Within HSE06+D3, Rb2(NO2)Br [Amm2] is found to have a cell volume per atom of 23.0 A^3/atom.